Simulation summary

MnSnBa2O6 (Fm-3m, cubic) by WC (remark: not the ground state) → largest spin moment on one atom 2.605 μB
VRb2F4 (I4/mmm, tetragonal), +0.5% isotropic strain within the (001) plane by LC-ωPBE → largest spin moment on one atom 2.444 μB, energy relative to the unstrained cell 0.295 meV/atom, mean in-plane stress, positive in tension 0.531 GPa
CoMg2Sr3O6 (C2, monoclinic) by rev-vdW-DF2 → largest spin moment on one atom 2.382 μB
rutile VO2, +2% [110] uniaxial strain by HSE → largest spin moment on one atom 0.890 μB, energy relative to the unstrained cell 5.635 meV/atom, uniaxial stress, positive in tension 9.072 GPa
VSnS3Se (P3m1, trigonal) by r²SCAN+SOC → largest spin moment on one atom 1.358 μB, largest orbital moment on one atom, in size 0.021 μB
ZnIrBa2O6 (Fm-3m, cubic), +1% isotropic strain within the (001) plane by GGA-PBEsol (remark: not the ground state) → largest spin moment on one atom 1.101 μB, energy relative to the unstrained cell 1.345 meV/atom, mean in-plane stress, positive in tension 1.677 GPa
V2K2Br5Cl (Amm2, orthorhombic) by HSE (remark: not the ground state) → largest spin moment on one atom 2.637 μB
Ga3GdO6 (R3, rhombohedral), -2.4% [0001] uniaxial strain by r²SCAN → largest spin moment on one atom 6.897 μB, energy relative to the unstrained cell 4.199 meV/atom, uniaxial stress, positive in tension -5.258 GPa